Computed values

formula & case & method & remark & transition-state level, with the zero of energy at the separated reactants [eV] & E_a from the adsorbed state [eV] & transition-state energy difference between the inhibited and uninhibited surfaces (inhibited − uninhibited, each at its best site) [eV] & reaction energy with the products still adsorbed, referenced to the separated reactants [eV] & reaction energy from the separated reactants to the separated products [eV] \\
\hline
amorphous SiO2 surface bearing 4.1 OH groups per nm² & reaction O-H* + AlMe2(OiPr) → O-AlMe(OiPr)* + CH4 (AlMe2(OiPr) = isopropoxodimethylaluminium) at a full inhibitor layer of acetic acid (bound by AcOH + OH* → C2H3O2* + H2O; 3.4 per nm²), less one molecule per cell,, simulation cell cross-section 1.45 nm² & optB88-vdW//r2SCAN+rVV10 & not checked against measurements; one patch of a glass that a learned potential made; the slab has a lower form & -0.74 & 0.72 & 0.40 & -2.55 & -2.67 \\